TaMoN2(10-10) in P-3m1, 9.9 Å film by PBEsol -> mean distance to the nearest neighbour 2.131 Å, distance between the film's outermost nuclei 8.715 Å, shortest distance between two atoms 2.088 Å